Relaxed structures from a DFT study of interstitial H near the interface of Si3N4 on GaN(1-100)

They can include metastable forms and reference structures, such as a clean host or a free molecule. Learned potentials proposed many of the starting structures, and made any amorphous part.

A periodic cell (Ga80H19N150Si50, net moment 1 μB), relaxed in r2SCAN:
299
Lattice="12.7344 0 0 0 10.3688 0 -0.7444 -0.0573 24.4299" pbc="T T T"
Ga 4.708 2.397 0.449
Ga 7.79 2.58 0.445
Ga 10.946 2.426 0.519
N 4.609 4.447 0.516
N 1.421 9.57 0.598
Ga 1.514 2.418 0.668
N 1.481 4.442 0.675
N 7.674 4.601 0.684
N 10.828 9.715 0.678
N 10.752 4.468 0.757
N 4.75 9.677 0.848
Ga 1.282 7.665 0.941
Ga 4.562 7.747 0.93
Ga 10.78 7.781 0.91
Ga 7.695 7.724 0.961
N 7.771 9.657 0.975
N 12.555 1.918 1.545
N 9.344 1.959 1.541
Ga 12.537 10.323 1.52
N 3.131 1.886 1.609
N 6.267 1.982 1.581
H 0.975 4.558 1.559
Ga 3.1 5.125 1.594
Ga 3.049 10.304 1.647
Ga 9.346 0.027 1.745
Ga 6.114 5.121 1.697
Ga 6.224 0.05 1.805
Ga 9.188 5.144 1.758
N 2.92 7.064 1.757
N 6.102 7.057 1.844
Ga 12.027 5.313 1.879
N 9.266 7.083 1.88
N 12.369 7.171 1.862
Ga 12.518 2.527 3.434
N 2.977 4.503 3.441
N 12.523 9.737 3.427
Ga 3.031 2.544 3.454
Ga 6.184 2.563 3.463
Ga 9.334 2.556 3.454
N 6.128 4.503 3.516
N 12.47 4.498 3.524
N 2.979 9.685 3.479
N 9.292 4.501 3.56
Ga 2.941 7.729 3.584
Ga 6.126 7.748 3.631
N 6.168 9.707 3.591
N 9.354 9.718 3.554
Ga 9.3 7.76 3.659
Ga 12.47 7.8 3.663
Ga 10.954 -0.011 4.436
N 1.399 1.939 4.366
N 4.596 1.924 4.418
N 7.762 1.931 4.42
N 10.934 1.936 4.396
Ga 1.378 5.149 4.411
Ga 1.381 10.353 4.389
Ga 4.539 5.146 4.451
Ga 10.87 5.146 4.528
Ga 7.702 5.153 4.489
N 1.345 7.101 4.48
N 4.523 7.098 4.502
N 7.708 7.102 4.537
N 10.892 7.1 4.543
Ga 4.555 10.344 4.453
Ga 7.76 10.353 4.482
Ga 1.386 2.56 6.242
N 1.374 9.701 6.23
Ga 10.933 2.548 6.274
Ga 4.573 2.566 6.273
Ga 7.747 2.564 6.283
N 1.377 4.513 6.252
N 4.551 4.516 6.284
N 7.719 4.511 6.309
N 10.904 4.498 6.329
Ga 1.362 7.743 6.314
Ga 4.539 7.751 6.33
N 4.544 9.704 6.277
N 7.751 9.701 6.293
N 10.949 9.701 6.27
Ga 7.716 7.749 6.355
Ga 10.899 7.745 6.363
Ga 6.147 -0.015 7.175
N -0.196 1.917 7.193
N 2.972 1.932 7.19
N 6.156 1.937 7.219
N 9.343 1.921 7.205
Ga -0.212 5.137 7.21
Ga 2.962 5.153 7.213
Ga 6.132 5.158 7.239
N 2.947 7.106 7.226
N 12.507 7.091 7.224
Ga -0.194 10.333 7.196
Ga 2.949 10.347 7.184
Ga 9.35 10.338 7.185
Ga 9.3 5.142 7.253
N 6.123 7.111 7.253
N 9.302 7.093 7.257
Ga 2.981 2.582 9.039
N -0.21 4.484 9.041
N -0.183 9.679 9.03
N 2.958 9.71 9.015
N 6.15 9.722 8.984
N 9.343 9.678 8.993
Ga -0.191 2.533 9.056
Ga 9.343 2.55 9.062
Ga 6.161 2.591 9.076
N 2.982 4.53 9.058
N 6.142 4.533 9.073
N 9.289 4.497 9.082
Ga -0.244 7.725 9.05
Ga 9.281 7.726 9.089
Ga 2.95 7.755 9.051
Ga 6.13 7.769 9.084
Ga 4.564 0.033 9.875
Ga 7.754 -0.018 9.88
N 10.889 7.045 9.944
N 1.35 7.09 9.949
Ga 10.935 10.289 9.915
N 1.418 1.907 9.997
N 7.759 1.943 10.007
N 10.948 1.874 9.975
N 4.552 1.991 10.015
Ga 1.377 5.132 9.968
Ga 10.91 5.093 9.957
Ga 4.572 5.175 10.022
N 4.531 7.126 9.986
N 7.69 7.105 10.047
Ga 1.396 10.323 9.998
Ga 7.705 5.155 10.055
N 7.757 9.685 11.647
N 4.613 9.78 11.647
N 10.947 9.585 11.696
Ga 1.459 2.524 11.838
Ga 10.975 2.456 11.83
N 10.901 4.399 11.76
N 1.405 4.469 11.791
Ga 10.831 7.644 11.764
Ga 1.294 7.736 11.751
Ga 4.487 7.823 11.783
Ga 7.798 2.598 11.867
Ga 4.564 2.675 11.876
N 7.657 4.55 11.916
N 4.607 4.622 11.89
Ga 7.649 7.762 11.901
N 1.431 9.692 11.861
Ga 6.224 0.054 12.547
N -0.303 6.962 12.635
Ga 9.359 10.147 12.624
N 6.172 1.974 12.657
Ga -0.236 4.962 12.71
N 2.854 7.106 12.706
N 9.383 1.735 12.796
N -0.096 1.849 12.755
Ga 9.333 4.962 12.791
Ga 2.941 5.171 12.767
N 9.27 6.945 12.773
Ga -0.23 10.246 12.755
Ga 3.136 10.337 12.769
N 5.999 7.374 12.942
N 3.033 1.93 12.984
Ga 6.121 5.303 13.045
H 6.162 2.15 13.664
H 11.966 9.893 14.144
Si 2.671 7.989 14.227
N 3.841 9.175 14.152
N 8.967 9.207 14.217
Si -0.297 7.423 14.3
N 9.299 3.886 14.375
N -0.312 4.042 14.351
N 3.163 4.352 14.42
Si 9.281 7.55 14.447
Si 5.454 8.562 14.359
N 6.369 9.979 14.376
Si 9.582 2.195 14.512
Si -0.106 2.381 14.46
Si 2.911 2.665 14.647
N 1.057 8.454 14.616
N 6.023 5 14.996
N 10.884 7.519 14.969
N 11.167 1.78 15.134
Si 7.874 10.049 15.188
N 1.401 2.15 15.398
N 0.29 6.286 15.417
H 11.17 0.856 15.55
Si 4.477 4.426 15.522
N 8.429 6.33 15.5
N 8.578 1.238 15.63
N 2.878 7.146 15.685
N 4.275 2.654 15.803
Si -0.357 4.824 15.847
N 5.577 7.58 15.756
Si 9.181 4.689 15.856
Si 6.766 6.313 16.033
H 10.94 7.294 15.956
Si 1.277 7.442 16.089
H 7.327 3.524 16.45
N 10.781 4.851 16.514
N 7.686 9.054 16.551
Si 4.195 7.117 16.686
H 6.71 8.811 16.693
N 2.233 0.113 16.89
N 8.249 3.57 16.886
N 4.264 5.374 16.985
Si 1.619 1.76 17.136
H 1.591 4.872 17.111
N 0.648 4.512 17.235
Si 8.648 1.893 17.295
Si 4.426 2.24 17.465
N 0.796 8.021 17.564
H 9.908 9.774 17.574
Si 1.042 9.721 17.84
N 6.615 6.259 17.899
Si 8.535 9.474 17.947
N 12.048 9.954 17.929
N 4.787 0.598 18.021
N 2.85 2.522 18.139
Si 10.866 5.348 18.119
N 3.845 8.099 18.075
Si 3.433 9.843 18.093
N 5.622 3.29 18.232
Si 5.374 5.091 18.244
N 7.744 0.674 18.31
N 0.237 2.009 18.268
N 10.103 2.124 18.271
N 10.901 7.043 18.291
Si 12.08 8.217 18.454
Si 11.503 1.055 18.693
Si 0.372 3.71 18.723
H 2.323 6.198 18.841
Si 6.212 0.275 19.022
N 9.334 5.139 18.97
N 8.465 8.085 18.965
N 11.579 4.233 19.244
N 2.089 9.845 19.231
Si 6.863 7.51 19.268
Si 9.965 3.527 19.403
Si 9.538 6.845 19.381
Si 3.413 6.996 19.397
N 6.045 9.005 19.406
N 4.749 5.848 19.699
Si 5.801 2.774 19.898
Si 2.762 2.889 19.858
N 1.569 4.175 19.921
H 7.519 4.349 19.873
N -0.153 8.359 20.066
H 5.323 8.928 20.119
N 11.05 0.457 20.35
N 6.015 1.176 20.501
N 4.317 3.266 20.502
Si 1.482 8.917 20.503
N 6.971 3.838 20.57
N 2.816 7.819 20.805
N 9.459 2.838 20.925
N 2.114 1.819 21.003
H 12.074 3.363 20.965
N 9.987 6.886 21.001
N 6.885 7.211 20.994
Si 4.766 4.803 21.101
H 10.711 6.19 21.193
Si 11.875 9.504 21.155
H 7.025 6.251 21.275
H 2.768 1.143 21.373
Si 10.623 1.709 21.541
N -0.634 2.536 21.55
Si 1.738 4.983 21.47
N 0.699 9.766 21.793
Si 8.028 3.235 21.864
N 3.34 5.211 21.88
Si 0.957 2.32 22.152
Si 5.892 1.007 22.284
N 1.146 6.398 22.368
Si 9.791 7.832 22.374
Si 6.937 8.26 22.427
H 11.554 3.861 22.517
Si 2.624 7.442 22.498
N 10.982 9.064 22.527
N 8.514 9.029 22.624
N 1.199 3.924 22.672
N 5.581 4.851 22.664
N 5.744 9.579 22.654
N 8.44 4.612 22.844
N 7.122 2.103 22.893
N 11.44 4.804 22.917
N 2.698 9.169 23.098
N 10.136 1.325 23.177
N 4.435 1.246 23.292
Si 0.314 5.208 23.429
Si 4.083 5.283 23.424
Si 1.22 10.049 23.366
Si 9.825 10.029 23.366
N 1.033 1.357 23.543
Si 6.983 5.337 23.511
Si 4.193 9.913 23.522
Si 9.927 5.168 23.576
N 6.894 7.033 23.645
N 9.905 6.83 23.728
N 3.74 6.91 23.685
H -0.02 6.636 24.207
H 6.966 9.865 24.421

A periodic cell (Ga80H19N150Si50, net moment 1 μB), relaxed in r2SCAN:
299
Lattice="12.7344 0 0 0 10.3688 0 -0.7444 -0.0573 24.4299" pbc="T T T"
Ga 4.699 2.394 0.425
Ga 7.797 2.581 0.442
N 4.615 4.436 0.445
Ga 10.952 2.445 0.527
N 1.417 9.585 0.607
Ga 1.474 2.505 0.658
N 1.302 4.557 0.701
N 7.708 4.595 0.68
N 10.846 9.687 0.69
N 10.842 4.46 0.753
N 4.753 9.661 0.848
Ga 1.27 7.67 0.914
Ga 4.563 7.727 0.93
Ga 10.834 7.722 0.931
Ga 7.715 7.702 0.961
N 7.776 9.642 0.978
Ga 3.03 5.119 1.423
N 9.349 1.947 1.541
Ga 12.54 10.341 1.515
N 3.11 1.853 1.552
N 12.55 1.927 1.562
N 6.263 1.977 1.572
Ga 3.035 10.281 1.619
Ga 9.359 0.01 1.734
Ga 6.124 5.096 1.676
Ga 9.285 5.13 1.738
Ga 12.455 5.147 1.719
N 2.911 7.055 1.748
Ga 6.226 0.041 1.794
N 6.107 7.035 1.835
N 9.282 7.071 1.881
N 12.411 7.108 1.863
N 3.4 4.338 3.149
Ga 3.099 2.448 3.391
Ga 9.345 2.554 3.446
Ga 12.528 2.555 3.445
N 12.511 9.757 3.419
Ga 6.205 2.557 3.453
N 6.21 4.492 3.506
N 9.293 4.49 3.544
N 12.4 4.502 3.537
N 2.97 9.671 3.471
H 2.509 4.695 3.602
Ga 2.902 7.693 3.579
Ga 6.122 7.735 3.614
Ga 9.292 7.76 3.647
Ga 12.428 7.813 3.621
N 6.172 9.691 3.583
N 9.353 9.718 3.553
Ga 10.95 -0.002 4.433
N 4.631 1.881 4.418
N 7.775 1.921 4.418
N 10.94 1.938 4.405
N 1.435 1.96 4.352
Ga 4.632 5.142 4.416
Ga 4.558 10.309 4.444
Ga 1.375 10.355 4.38
Ga 7.737 5.155 4.472
Ga 10.844 5.158 4.481
N 4.509 7.088 4.491
N 7.702 7.104 4.536
N 10.873 7.113 4.546
N 1.274 7.207 4.531
Ga 7.759 10.347 4.474
Ga 1.121 5.27 4.587
Ga 1.375 2.577 6.234
N 1.359 9.749 6.244
Ga 4.565 2.564 6.252
Ga 7.74 2.567 6.272
Ga 10.919 2.571 6.268
N 4.528 4.519 6.255
N 7.706 4.514 6.302
N 10.877 4.521 6.319
Ga 4.519 7.746 6.319
Ga 7.702 7.752 6.348
N 4.53 9.699 6.277
N 7.74 9.705 6.29
N 10.937 9.711 6.27
N 1.3 4.523 6.364
Ga 1.33 7.801 6.351
Ga 10.881 7.756 6.357
Ga -0.216 -0.01 7.2
Ga 2.942 -0.002 7.183
Ga 6.135 -0.013 7.167
N -0.213 1.937 7.192
N 6.146 1.942 7.211
N 9.333 1.93 7.204
N 2.965 1.952 7.182
Ga 2.937 5.168 7.201
Ga 6.116 5.158 7.224
Ga 9.281 5.15 7.248
N 2.924 7.121 7.225
N 6.105 7.111 7.246
N 12.477 7.112 7.245
Ga 9.338 10.346 7.181
Ga 12.453 5.156 7.274
N 9.283 7.103 7.259
Ga 2.969 2.598 9.031
N -0.199 9.697 9.034
N 2.945 9.722 9.012
N 6.137 9.729 8.978
N 9.329 9.688 8.991
Ga -0.208 2.546 9.059
Ga 6.148 2.597 9.067
Ga 9.329 2.559 9.059
N -0.247 4.493 9.086
N 2.968 4.545 9.053
N 6.125 4.539 9.062
N 9.271 4.506 9.082
Ga -0.268 7.743 9.065
Ga 9.264 7.735 9.088
Ga 2.936 7.766 9.05
Ga 6.114 7.774 9.076
Ga 4.552 0.041 9.872
Ga 7.739 -0.011 9.877
N 1.334 7.103 9.949
Ga 10.917 10.299 9.918
N 1.406 1.919 9.99
N 10.931 1.883 9.976
N 4.539 1.999 10.007
N 7.744 1.95 10.003
Ga 1.363 5.143 9.971
Ga 10.878 5.105 9.982
Ga 4.557 5.183 10.016
N 4.517 7.134 9.982
N 7.673 7.112 10.043
N 10.867 7.057 9.952
Ga 1.384 10.335 9.996
Ga 7.686 5.161 10.051
N 7.744 9.691 11.643
N 4.603 9.786 11.643
N 10.934 9.593 11.697
Ga 1.446 2.532 11.835
Ga 10.96 2.463 11.833
N 10.88 4.404 11.775
N 1.394 4.476 11.791
Ga 1.283 7.743 11.753
Ga 10.816 7.653 11.772
Ga 4.475 7.829 11.781
Ga 7.785 2.603 11.865
Ga 4.552 2.68 11.87
N 4.595 4.627 11.882
N 7.643 4.555 11.911
Ga 7.636 7.768 11.899
N 1.42 9.699 11.856
Ga 6.212 0.058 12.547
N -0.316 6.968 12.635
Ga 9.345 10.153 12.625
N -0.108 1.855 12.749
N 6.158 1.978 12.652
Ga -0.248 4.967 12.714
N 2.843 7.111 12.703
Ga 3.126 -0.027 12.767
N 9.368 1.741 12.793
Ga 9.313 4.967 12.801
Ga 2.93 5.176 12.767
N 9.255 6.95 12.773
Ga -0.241 10.252 12.754
N 5.987 7.378 12.935
N 3.022 1.934 12.973
Ga 6.108 5.307 13.041
H 6.146 2.156 13.659
N 3.831 9.179 14.147
H 11.961 9.896 14.143
Si 2.662 7.992 14.227
N 8.956 9.21 14.214
Si -0.306 7.426 14.302
N 9.286 3.887 14.378
N -0.318 4.042 14.351
N 3.156 4.352 14.415
Si 9.271 7.553 14.449
Si 5.444 8.565 14.358
N 6.359 9.982 14.374
Si 9.569 2.197 14.513
Si -0.114 2.382 14.459
Si 2.903 2.665 14.643
N 1.049 8.456 14.616
N 6.016 5.001 14.986
N 10.875 7.523 14.969
N 11.157 1.78 15.127
Si 7.864 10.051 15.189
N 1.395 2.144 15.391
N 0.283 6.286 15.414
Si 4.472 4.423 15.516
N 8.423 6.33 15.495
H 11.16 0.86 15.553
N 8.57 1.238 15.63
N 2.872 7.145 15.681
N 5.568 7.578 15.749
N 4.271 2.65 15.792
Si -0.362 4.824 15.849
Si 9.177 4.689 15.862
Si 6.761 6.315 16.027
H 10.931 7.296 15.956
Si 1.271 7.439 16.089
H 7.326 3.521 16.462
N 10.777 4.853 16.515
N 7.677 9.051 16.548
Si 4.189 7.112 16.683
H 6.701 8.814 16.696
N 2.228 0.104 16.884
N 8.251 3.567 16.891
N 4.259 5.369 16.979
Si 1.617 1.75 17.133
H 1.592 4.862 17.103
N 0.648 4.505 17.229
Si 8.648 1.888 17.3
Si 4.427 2.234 17.456
N 0.797 8.013 17.567
H 9.905 9.765 17.562
Si 1.04 9.715 17.842
N 6.618 6.253 17.882
Si 8.534 9.465 17.944
N 12.046 9.944 17.933
N 4.788 0.591 18.012
N 2.852 2.513 18.13
Si 10.864 5.344 18.123
N 3.841 8.094 18.071
Si 3.432 9.838 18.089
N 5.627 3.283 18.217
Si 5.378 5.086 18.232
N 7.744 0.667 18.308
N 0.237 2 18.264
N 10.104 2.116 18.273
N 10.903 7.038 18.297
Si 12.083 8.209 18.464
Si 11.503 1.045 18.701
Si 0.376 3.702 18.719
H 2.331 6.192 18.861
Si 6.21 0.266 19.018
N 9.336 5.132 18.978
N 8.463 8.076 18.957
N 11.583 4.225 19.238
N 2.09 9.845 19.228
Si 6.862 7.5 19.266
Si 9.97 3.518 19.408
Si 9.539 6.841 19.39
Si 3.422 6.997 19.404
N 6.041 8.995 19.398
N 4.771 5.853 19.686
Si 5.811 2.763 19.887
Si 2.768 2.879 19.852
N 1.576 4.163 19.911
H 7.534 4.335 19.865
N -0.143 8.354 20.073
H 5.333 8.922 20.125
N 11.048 0.444 20.356
N 6.015 1.165 20.497
N 4.328 3.262 20.483
Si 1.488 8.923 20.508
N 6.984 3.822 20.558
N 2.83 7.831 20.808
N 9.467 2.824 20.928
H 12.079 3.354 20.947
N 2.129 1.809 21.002
N 9.992 6.89 21.005
N 6.896 7.212 20.993
Si 4.788 4.797 21.08
H 10.706 6.185 21.207
Si 11.877 9.495 21.162
H 6.999 6.25 21.279
H 2.789 1.142 21.378
Si 10.632 1.701 21.549
N -0.624 2.525 21.529
Si 1.755 4.972 21.461
N 0.701 9.774 21.796
Si 8.037 3.227 21.865
N 3.361 5.209 21.851
Si 0.962 2.312 22.144
Si 5.894 0.997 22.283
N 1.165 6.382 22.357
Si 9.794 7.823 22.387
Si 6.947 8.255 22.431
H 11.562 3.888 22.464
Si 2.622 7.445 22.499
N 10.991 9.053 22.537
N 5.611 4.861 22.635
N 8.522 9.027 22.635
N 1.222 3.91 22.661
N 5.747 9.571 22.655
N 8.462 4.597 22.843
N 7.124 2.095 22.893
N 11.454 4.833 22.853
N 2.686 9.17 23.11
N 10.152 1.318 23.192
N 4.435 1.234 23.287
Si 0.327 5.185 23.424
Si 4.11 5.287 23.386
Si 9.84 10.018 23.383
Si 1.209 10.066 23.376
Si 7.009 5.328 23.506
Si 4.192 9.901 23.522
N 1.002 1.373 23.551
Si 9.96 5.15 23.578
N 6.902 7.024 23.643
N 9.9 6.814 23.733
N 3.748 6.908 23.673
H 0 6.771 24.104
H 6.973 9.842 24.422

A periodic cell (Ga80H19N150Si50, charge -1), relaxed in r2SCAN:
299
Lattice="12.7344 0 0 0 10.3688 0 -0.7444 -0.0573 24.4299" pbc="T T T"
H 7.715 9.89 0.004
Ga 7.799 2.565 0.438
Ga 4.685 2.422 0.525
Ga 10.943 2.44 0.54
N 4.547 4.482 0.502
N 1.403 9.581 0.6
Ga 1.446 2.503 0.656
N 1.288 4.558 0.705
N 7.682 4.592 0.706
N 10.84 9.684 0.69
N 10.823 4.456 0.76
Ga 1.268 7.671 0.914
Ga 4.557 7.735 0.928
Ga 10.829 7.719 0.939
N 4.738 9.671 0.853
Ga 7.712 7.691 0.972
N 7.783 9.619 0.985
N 6.319 1.922 1.521
N 9.35 1.946 1.542
Ga 12.536 10.33 1.521
N 3.034 1.849 1.554
N 12.53 1.913 1.562
Ga 2.956 5.119 1.597
Ga 3.019 10.297 1.635
Ga 9.354 0.011 1.739
Ga 6.085 5.102 1.714
Ga 12.442 5.135 1.709
N 2.909 7.079 1.747
Ga 6.231 0.023 1.796
Ga 9.267 5.125 1.754
N 6.099 7.049 1.841
N 9.282 7.065 1.889
N 12.409 7.097 1.858
H 4.629 3.249 2.538
Ga 12.54 2.539 3.446
Ga 3.162 2.602 3.374
Ga 6.046 2.627 3.383
N 12.527 9.727 3.425
Ga 9.312 2.555 3.451
N 12.483 4.493 3.526
N 2.926 4.566 3.482
N 2.974 9.674 3.475
N 9.316 4.496 3.562
N 6.191 4.581 3.572
Ga 2.932 7.719 3.573
Ga 6.132 7.735 3.627
Ga 12.476 7.772 3.627
N 6.163 9.692 3.592
N 9.352 9.726 3.559
Ga 9.313 7.767 3.653
Ga 1.391 0.005 4.371
Ga 10.961 -0.01 4.423
N 1.432 1.95 4.351
N 10.932 1.935 4.394
N 7.715 1.952 4.389
Ga 1.353 5.152 4.424
Ga 4.54 5.154 4.431
Ga 7.743 0.011 4.465
N 4.584 1.859 4.51
Ga 10.911 5.146 4.465
Ga 7.748 5.178 4.492
N 1.339 7.11 4.494
N 4.521 7.11 4.507
N 7.728 7.127 4.545
N 10.901 7.104 4.539
Ga 4.548 10.319 4.462
Ga 1.397 2.559 6.211
Ga 7.734 2.569 6.244
N 1.376 9.712 6.229
Ga 4.568 2.557 6.288
Ga 10.932 2.56 6.254
N 1.373 4.513 6.273
N 4.551 4.516 6.285
N 7.733 4.518 6.317
N 10.911 4.511 6.307
Ga 4.539 7.743 6.328
Ga 10.906 7.747 6.346
Ga 1.362 7.754 6.305
Ga 7.721 7.766 6.348
N 4.543 9.687 6.299
N 7.749 9.718 6.288
N 10.95 9.704 6.267
Ga 2.949 -0.017 7.181
Ga 6.145 -0.008 7.169
N -0.196 1.926 7.184
N 2.961 1.935 7.212
N 6.163 1.944 7.234
N 9.339 1.932 7.191
Ga -0.215 5.139 7.201
Ga 9.315 5.147 7.235
Ga 2.962 5.151 7.205
Ga 6.138 5.157 7.223
N 2.943 7.105 7.231
N 12.508 7.097 7.226
Ga -0.193 10.343 7.182
Ga 9.351 10.35 7.169
N 6.13 7.111 7.253
N 9.307 7.102 7.255
Ga -0.192 2.539 9.04
Ga 2.975 2.587 9.04
Ga 9.341 2.557 9.042
N -0.213 4.49 9.042
Ga -0.244 7.731 9.042
Ga 2.949 7.758 9.045
N -0.184 9.687 9.026
N 2.956 9.713 9.02
N 6.151 9.727 8.986
N 9.343 9.687 8.986
Ga 6.165 2.597 9.072
N 2.982 4.535 9.062
N 6.144 4.539 9.071
N 9.294 4.504 9.077
Ga 9.284 7.733 9.078
Ga 6.131 7.772 9.074
Ga 4.564 0.037 9.871
Ga 7.755 -0.012 9.874
N 1.348 7.096 9.95
N 10.89 7.052 9.942
Ga 10.934 10.295 9.906
N 1.411 1.912 10
N 7.763 1.949 10.007
N 10.946 1.88 9.967
N 4.552 1.995 10.017
Ga 1.376 5.137 9.963
Ga 10.911 5.099 9.952
Ga 4.574 5.178 10.015
Ga 7.708 5.16 10.044
N 4.532 7.13 9.985
N 7.693 7.111 10.043
Ga 1.393 10.328 9.993
N 7.757 9.689 11.644
N 4.613 9.784 11.646
Ga 1.293 7.74 11.749
N 10.945 9.591 11.691
Ga 1.454 2.529 11.836
Ga 10.972 2.461 11.821
N 10.899 4.403 11.758
N 1.404 4.474 11.79
Ga 10.83 7.649 11.759
Ga 4.487 7.826 11.779
Ga 7.798 2.602 11.861
Ga 4.564 2.677 11.872
N 4.607 4.624 11.888
N 7.657 4.555 11.91
Ga 7.648 7.766 11.894
N 1.428 9.696 11.859
Ga 6.223 0.056 12.545
N -0.306 6.965 12.633
Ga 9.358 10.15 12.622
N 6.173 1.977 12.655
Ga -0.238 4.965 12.709
N 2.853 7.109 12.705
Ga 3.134 -0.029 12.766
N 9.383 1.739 12.792
N -0.1 1.854 12.753
Ga 9.331 4.965 12.788
Ga 2.94 5.174 12.765
N 9.27 6.949 12.77
Ga -0.233 10.25 12.752
N 5.998 7.377 12.937
N 3.031 1.933 12.98
Ga 6.119 5.305 13.043
H 6.164 2.154 13.661
N 3.838 9.178 14.15
H 11.964 9.898 14.141
Si 2.668 7.991 14.228
N 8.965 9.209 14.214
N -0.317 4.044 14.349
Si -0.299 7.423 14.298
N 9.295 3.888 14.371
N 3.16 4.354 14.418
Si 9.278 7.551 14.445
Si 5.45 8.563 14.358
N 6.367 9.98 14.373
Si 9.578 2.197 14.511
Si -0.109 2.384 14.459
Si 2.908 2.666 14.647
N 1.054 8.455 14.614
N 6.018 5.002 14.992
N 10.882 7.52 14.966
N 11.164 1.783 15.131
Si 7.872 10.05 15.188
N 1.397 2.148 15.394
N 0.289 6.285 15.413
Si 4.473 4.426 15.522
N 8.423 6.331 15.494
H 11.167 0.866 15.562
N 8.576 1.239 15.628
N 2.875 7.149 15.685
N 4.271 2.654 15.8
Si -0.361 4.825 15.848
N 5.57 7.58 15.753
Si 9.177 4.69 15.854
Si 6.761 6.316 16.035
H 10.937 7.299 15.954
Si 1.273 7.442 16.089
H 7.323 3.523 16.452
N 10.775 4.858 16.51
N 7.683 9.053 16.549
Si 4.19 7.117 16.691
H 6.705 8.817 16.693
N 2.224 0.109 16.887
N 8.248 3.569 16.882
N 4.259 5.373 16.984
Si 1.613 1.756 17.139
H 1.588 4.862 17.108
N 0.644 4.504 17.23
Si 8.646 1.892 17.3
Si 4.421 2.239 17.466
N 0.788 8.018 17.561
H 9.9 9.77 17.575
Si 1.034 9.719 17.843
N 6.609 6.258 17.893
N 12.04 9.951 17.93
N 4.782 0.595 18.015
Si 8.527 9.47 17.951
N 2.846 2.518 18.137
Si 10.853 5.351 18.119
N 3.838 8.098 18.077
Si 3.426 9.842 18.095
N 5.622 3.288 18.226
Si 5.369 5.09 18.247
N 7.736 0.671 18.306
N 0.231 2.005 18.268
N 10.1 2.122 18.274
N 10.891 7.045 18.292
Si 12.075 8.214 18.461
Si 11.498 1.048 18.707
Si 0.368 3.708 18.726
H 2.325 6.2 18.856
Si 6.203 0.275 19.027
N 9.326 5.138 18.971
N 8.455 8.081 18.964
N 11.573 4.236 19.233
N 2.081 9.847 19.228
Si 6.853 7.508 19.281
Si 9.963 3.526 19.411
Si 9.531 6.845 19.392
Si 3.414 6.999 19.414
N 6.034 9.004 19.406
N 4.757 5.851 19.702
Si 5.8 2.77 19.899
Si 2.758 2.887 19.863
N 1.568 4.173 19.911
H 7.515 4.352 19.881
N -0.153 8.355 20.068
H 5.338 8.936 20.146
N 11.032 0.44 20.353
N 6.007 1.173 20.501
N 4.317 3.267 20.489
Si 1.478 8.928 20.512
N 6.967 3.836 20.573
N 2.816 7.835 20.81
N 9.453 2.833 20.927
N 2.125 1.815 21.014
H 12.05 3.393 20.969
N 9.977 6.886 21.008
N 6.88 7.216 21.003
Si 4.77 4.796 21.11
H 10.684 6.176 21.216
Si 11.863 9.491 21.162
H 6.99 6.255 21.292
H 2.819 1.214 21.443
Si 10.619 1.704 21.546
N -0.637 2.528 21.492
Si 1.736 4.982 21.47
N 0.684 9.771 21.794
Si 8.024 3.231 21.873
N 3.339 5.199 21.87
Si 0.938 2.321 22.139
Si 5.873 1.007 22.3
N 1.153 6.394 22.363
Si 9.777 7.82 22.393
Si 6.93 8.259 22.449
H 11.545 3.891 22.487
Si 2.609 7.467 22.508
N 10.976 9.049 22.533
N 8.509 9.027 22.638
N 1.187 3.917 22.655
N 5.575 4.849 22.674
N 5.734 9.578 22.664
N 7.122 2.095 22.887
N 8.441 4.598 22.857
N 11.437 4.837 22.863
N 2.672 9.191 23.105
N 10.143 1.317 23.186
N 4.415 1.256 23.291
Si 0.317 5.195 23.441
Si 4.065 5.296 23.422
Si 9.832 10.018 23.386
Si 1.189 10.075 23.377
N 0.951 1.377 23.538
Si 6.982 5.32 23.532
Si 4.175 9.926 23.534
Si 9.941 5.15 23.59
N 6.893 7.019 23.65
N 9.887 6.814 23.737
N 3.75 6.934 23.662
H -0.016 6.764 24.109
